{"compound": "CHCO* → CH* + CO* on Ru(10-11)", "method": "r2SCAN+rVV10//rev-vdW-DF2", "remark": "not checked against measurements", "reaction energy (each species adsorbed separately) [eV]": -1.23}
{"compound": "the reaction MoOCl4* + BH2* → MoOCl3* + BH2Cl* on Mo(321)", "method": "rev-vdW-DF2", "remark": "this method puts whole depositions too far uphill", "reaction energy (each species adsorbed separately) [eV]": -0.08}